First-principles data

Task: estimate the PBEsol result for TiP-type HfP (P63/mmc) (r2SCAN structure).
Answer: average Fermi velocity 5.55 ×10⁵ m/s

Q: What does r2SCAN give for YRhGa (Pnma) (r²SCAN meta-GGA geometry, axes labelled c, a, b from longest to shortest)?
A: The average Fermi velocity is 4.45 ×10⁵ m/s.

Q: What does HSE06 give for YMgAg (P-62m) (structure optimized with r2SCAN)?
A: The average Fermi velocity is 5.23 ×10⁵ m/s.

Task: estimate the r2SCAN result for cuprostibite (Cu2Sb) (structure optimized with r2SCAN).
Answer: average Fermi velocity 10.1 ×10⁵ m/s